| Formula | Case | Theory | Remark | Result |
|---|---|---|---|---|
| wurtzite-type ZnO containing Si at 4.17% of cation sites and charge-balancing cation vacancies at 4.17% of cation sites | σ = 0, single SQS configuration, Zn44Si2O48 | DFT (PBEsol) | the same calculation in HSE06 missed its lab check | computed band gap (counting any defect levels) 0.7 eV |
| bilayer of WSSe (S-W-Se from the bottom) on WSSe (Se-W-S from the bottom) in AbA CbC stacking | site letters run upward through the stack, cations lowercase and anions uppercase | HSE06 on r²SCAN+rVV10 geometries | not checked against measurements | computed band gap 1.7 eV |
| antipolar orthorhombic Pbca HfO2 with a silicon cation fraction of 12.5% | σ = 0, single SQS configuration, Hf28Si4O64 | r²SCAN+rVV10 | not checked against measurements | computed band gap (counting any defect levels) 4.3 eV |
| tetragonal (P42/nmc) ZrO2 with Y on 6.25% of the cation sites, Ge on 3.12% of the cation sites and compensating vacancies on 1.56% of the O sites | stress-free, one quasi-random Zr29Y2GeO63 cell | HSE06 hybrid DFT | not checked against measurements | computed band gap (counting any defect levels) 5.7 eV |
| perovskite SrTiO3 | (110) film clamped to the lattice of SrRuO3, space group Cc | HSE06 on r²SCAN+rVV10 geometries | not checked against measurements; its symmetry isn't settled | computed band gap 3.5 eV |
| Zn-Si co-doped h-BN-like AlN (8.33% Zn, 8.33% Si of cation sites), constrained to be planar | lattice-matched in plane to wurtzite (0001), biaxially strained by +1%, one SQS supercell (Al40Zn4Si4N48) | r²SCAN+rVV10 | the same calculation in HSE06 missed its lab check | computed band gap (counting any defect levels) 3.7 eV |
| antipolar orthorhombic (Pbca) Hf0.5Zr0.5O2 with C on 3.12% of the cation sites | stress-free, one quasi-random Zr16Hf15CO64 cell | DFT-LDA | not checked against measurements | computed band gap (counting any defect levels) 3.5 eV |
| O-deficient, Sc-doped monoclinic Hf0.5Zr0.5O2 (P21/c), 12.5% of cation sites holding Sc and 3.12% of O sites empty for charge neutrality | on a (001) polar-phase template at 0% epitaxial strain, in its own energetically favored orientation, one Hf14Zr14Sc4O62 quasirandom configuration | HSE06 on r²SCAN+rVV10 geometries | not checked against measurements | computed band gap (counting any defect levels) 5.1 eV |
| Hf0.5Zr0.5O2:Gd (Pca2₁, 6.25% cation-site substitution, 1.56% of O sites vacant for charge balance) | ε = -3% (biaxial), (001) film, Hf15Zr15Gd2O63 SQS supercell, uniform P reversal along the tetragonal-mediated path | HSE06 on r²SCAN+rVV10 geometries | 4f levels left out | computed band gap (at the transition state) 5.1 eV |
| Y,Nb-codoped polar orthorhombic ZrO2 (Pca2₁) with 6.25% Y and 6.25% Nb on the cation sites | ε = -2% (biaxial), (001) film, Zr28Y2Nb2O64 SQS supercell, uniform P reversal along the tetragonal-mediated path | HSE06 on r²SCAN+rVV10 geometries | - | computed band gap (at the transition state) 4.8 eV |
| ferroelectric orthorhombic (Pca2_1) ZrO2 with 3.12% uncompensated oxygen vacancies (per O site) | no external stress, supercell composition Zr32O62 | r2SCAN meta-GGA | not checked against measurements | computed band gap (counting any defect levels) 1.6 eV |
| wurtzite GaN with Sb on 4.17% of the cation sites | stress-free, one quasi-random Ga46Sb2N48 cell | r2SCAN meta-GGA | the same calculation in HSE06 missed its lab check | computed band gap (counting any defect levels) 0.9 eV |
| orthorhombic Pca2_1 ZrO2 doped with Sn on 6.25% of the cation sites, with uncompensated vacancies on 1.56% of the O sites | σ = 0, single SQS configuration, Zr30Sn2O63 | HSE06 hybrid DFT | not checked against measurements | computed band gap (counting any defect levels) 3.5 eV |
| antipolar o-Hf0.5Zr0.5O2 (Pbca) with 3.12% Cd cation substitution compensated by 1.56% vacancies on the O sublattice | σ = 0, single SQS configuration, Zr16Hf15CdO63 | HSE06 on r²SCAN+rVV10 geometries | not checked against measurements | computed band gap (counting any defect levels) 4.9 eV |
| Pca2₁ ZrO2 with 6.25% Ti on the cation sites | (001) film with εxx = εyy = -3% in the film plane, one Zr30Ti2O64 SQS supercell, homogeneous reversal via space group Pbcm, O atoms traversing the cation planes | HSE06 on r²SCAN+rVV10 geometries | - | computed band gap (at the transition state) 4.8 eV |
| orthorhombic Pbcn Hf0.5Zr0.5O2 | σ = 0, single SQS configuration, Hf16Zr16O64 | HSE06 on r²SCAN+rVV10 geometries | - | computed band gap 6.3 eV |